InGaZnO<sub>4</sub> (P2/m, #10), Li substituting for Zn, cation-ordered supercell, global-minimum configuration found per charge state; DFT (r2SCAN) (remark: not checked against measurements); relaxation volume (charge -1, Fermi level at the valence band top) -3.8 Å³; relaxation volume (charge -1, Fermi level at the conduction band bottom) -7.0 Å³; slope of the formation energy with tensile biaxial strain in the (001) plane (charge -1, Fermi level at the valence band top) -48 meV/%; slope of the formation energy with tensile strain under uniaxial stress along [100] (charge -1, Fermi level at the valence band top) -9 meV/%